With HISS, we obtain for a (11-20) film of LaAuGe (ca. 9 Å thick, in the ordered crystal's own setting, outermost Au sites occupied by Cd) an electronic density of states near the Fermi level (within about 0.2 eV) of 0.781 states/eV per atom.

With MS-PBEl, we obtain for cubic WMn$_4$Al (F$\bar{4}$3m) an electronic density of states near the Fermi level (within about 0.4 eV) of 0.877 states/eV per atom, a spin polarisation in the vicinity of the Fermi level of 32.79 % and a maximum local spin moment of 1.034 μ_B.

With DFT (r2SCAN), we obtain for a neutral Fe-on-Si antisite in ZrFe2Si (Fm-3m) (32-atom cell) an average outward relaxation of the first-neighbor shell around the defect of 0.019 Å and a largest atomic shift in the host crystal of 0.019 Å.

With TM, we obtain for Pd3Se (I-4) an electronic density of states near the Fermi level (within about 0.4 eV) of 0.478 states/eV per atom.

With GFN1-xTB (tight binding), we obtain for B7N4P3 (Imm2) a compression modulus of 257 GPa.

With r2SCAN+rVV10, we obtain for monoclinic MgCd$_2$O$_3$(010) surface (Cc) (5.2 Å slab) an ionization potential of 5.76 eV.

Calculations on orthorhombic LaYIrGa(010) surface (Amm2) (6.2 Å slab) with HISS yield an electronic density of states near the Fermi level (within about 0.2 eV) of 0.701 states/eV per atom.

Calculations on a (0001) film of Fe$_2$Al (thickness ≈ 10 Å, indexed as {111} in the underlying cubic cell, Cr substituted for the outermost Fe) with hybrid DFT (HSE06) (remark: doubtful) yield a vacuum work function of 3.76 eV.

Calculations on a neutral O vacancy (site 1 of 6) in monoclinic MgSc$_6$HfO$_{12}$ (C2) (40-atom simulation cell) with DD-RSH-CAM yield a computed width of the largest electronic gap close to E$_F$ of 3.867 eV and a computed gap between the highest occupied and lowest unoccupied levels of 3.180 eV.

With MS-PBEl, we obtain for trigonal Pd$_2$In$_3$ (P$\bar{3}$m1) an electronic density of states near the Fermi level (within about 0.4 eV) of 0.268 states/eV per atom.

With mBEEF, we obtain for Pd substituting for Ir (4-fold site) in Sr2MgIr3Sb4 (C222) (1 in 9) an electronic density of states near the Fermi level (within about 0.4 eV) of 0.454 states/eV per atom.

With DFT (LDA), we obtain for a (100) film of Ca$_2$Pd$_2$Bi (thickness: approx. 8 Å, indexing: ordered cell) (remark: doubtful) an electronic density of states near the Fermi level (within about 0.2 eV) of 0.389 states/eV per atom.